Computed values

formula & symmetry & functional & result \\
\hline
CsK$_{2}$PuO$_{5}$ & Immm, #71 & r2SCAN+U & mean Bader basin volume (Cs) 34.8 Å³; mean Bader basin volume (K) 20.1 Å³; mean Bader basin volume (Pu) 12.9 Å³; mean Bader basin volume (O) 16.4 Å³ \\
Cs$_{2}$ZnSe$_{2}$ & Ibam, #72 & r2SCAN+rVV10 shifted to the HSE06 gap & refractive index at long wavelengths 2.09; electronic permittivity 4.35; refractive index at 589 nm 2.18; birefringence at long wavelengths 0.090; birefringence at 589 nm 0.105; Abbe number 14 \\
Sr$_{6}$Ge$_{2}$NF & Fm$\bar{3}$m, #225 & r2SCAN+rVV10 & nearest neighbours (Sr–N) 2.48 Å; nearest neighbours (Sr–F) 2.61 Å; nearest neighbours (Sr–Ge) 3.60 Å \\
BaLu$_{2}$CuO$_{5}$ & Pnma, #62 & r²SCAN & calculated band gap 1.55 eV \\
Ti$_{5}$RuPd$_{4}$ & P4/mmm, #123 & r²SCAN & interband ε2 (0.5 eV) 147; interband ε2 (0.75 eV) 59; interband ε2 (1 eV) 34; interband ε2 (1.25 eV) 21; interband ε2 (1.5 eV) 17; interband ε2 (2 eV) 15 \\
TlPbVCl$_{6}$ & P312, #149 & r2SCAN+U+rVV10 & mean spins with what they induce (V) 2 μB \\
Ca5CuAg2 & Pbam & r²SCAN & states at the Fermi level 0.59 per eV per atom \\
Ni$_{5}$InGa$_{2}$ & I4/mmm, #139 & r²SCAN & resistivity times mean free path along worst axis 11.1 ×10⁻¹⁶ Ω m² \\
Zr$_{3}$Pd$_{2}$Al$_{4}$ & C2/m, #12 & r²SCAN & interband ε2 (0.5 eV) 75; interband ε2 (0.75 eV) 41; interband ε2 (1 eV) 27; interband ε2 (1.25 eV) 20; interband ε2 (1.5 eV) 21; interband ε2 (2 eV) 19 \\
ScNi2Pd & P4/mmm & r²SCAN & bulk modulus 161 GPa \\
CrPd$_{2}$Si$_{3}$ & Pmc2$_{1}$, #26 & r²SCAN & electrons per atom (filled shells, Cr 3d) 5.5; band centre from the Fermi level (filled shells, Cr 3d) -2.33 eV; electrons per atom (filled shells, Pd 4d) 9.2; band centre from the Fermi level (filled shells, Pd 4d) -4.40 eV; electrons per atom (filled shells, Si 3p) 2.7; band centre from the Fermi level (filled shells, Si 3p) -4.47 eV \\
TaCo$_{4}$Au & F$\bar{4}$3m, #216 & r²SCAN & field gradient Vzz (Ta) 0.00 ×10²¹ V/m²; field gradient Vzz (Co) -4.10 ×10²¹ V/m²; field gradient's asymmetry (Co) 0.00; quadrupole coupling size (Co) 41.6 MHz; highest NQR line (Co) 8.91 MHz; field gradient Vzz (Au) 0.00 ×10²¹ V/m² \\
HgP2H4 & Cc & r²SCAN & mean Bader basin volume (Hg) 42.9 Å³; mean Bader basin volume (P) 20.2 Å³; mean Bader basin volume (H) 10.5 Å³ \\
LaAg$_{6}$F$_{12}$ & R$\bar{3}$, #148 & r²SCAN & net moment 0.16 μB per atom \\
K$_{3}$Gd(PO$_{4}$)$_{2}$ & P2$_{1}$/m, #11 & HSE & calculated least direct gap 6.88 eV \\
CaTi$_{2}$TeO$_{8}$ & C2/m, #12 & r²SCAN & field gradient Vzz (Ca) -4.52 ×10²¹ V/m²; field gradient's asymmetry (Ca) 0.46; quadrupole coupling size (Ca) 4.46 MHz; highest NQR line (Ca) 0.935 MHz; field gradient Vzz (Ti) 5.54 ×10²¹ V/m²; field gradient's asymmetry (Ti) 0.27 \\
Sr8Rh3TaO16 & I-4 & r²SCAN & mean Bader charge (Sr) 1.60 e; mean Bader charge (Rh) 1.53 e; mean Bader charge (Ta) 2.92 e; mean Bader charge (O) -1.27 e \\
TiMoNi$_{14}$ & P4/mmm, #123 & r²SCAN & nearest neighbours (Ni–Ni) 2.47 Å; nearest neighbours (Mo–Ni) 2.50 Å; nearest neighbours (Ti–Ni) 2.50 Å \\
BaSr$_{2}$ZrO$_{5}$ & Immm, #71 & r2SCAN + spin-orbit coupling & valence spin splitting 0.00 meV; valence spin splitting coefficient α 0.00 eV Å; conduction spin splitting 0.00 meV; conduction spin splitting coefficient α 0.00 eV Å \\
Sc$_{3}$MgIn & Cmcm, #63 & r²SCAN & electrons per atom (filled shells, Sc 3d) 1.9; band centre from the Fermi level (filled shells, Sc 3d) -1.11 eV; electrons per atom (filled shells, In 5s) 1.3; band centre from the Fermi level (filled shells, In 5s) -5.89 eV; electrons per atom (filled shells, In 5p) 3.1; band centre from the Fermi level (filled shells, In 5p) -2.09 eV \\
SrZrPd$_{2}$Sb$_{2}$ & P$\bar{3}$m1, #164 & r²SCAN & colour CIELAB (L*) 71; colour CIELAB (a*) 4; colour CIELAB (b*) 3; colour CIELAB (C*) 5 \\
CeNiPuO6 & P-31c & r2SCAN+U & volume 13.3 Å³ per atom \\
RbKSrH4 & I4mm & r2SCAN+rVV10 & distance to the next valence band 0.27 eV \\
Mg$_{4}$MnNb$_{3}$N$_{8}$ & R$\bar{3}$m, #166 & r²SCAN & resistivity times mean free path along worst axis 30.9 ×10⁻¹⁶ Ω m²; spin polarisation of current -10 % \\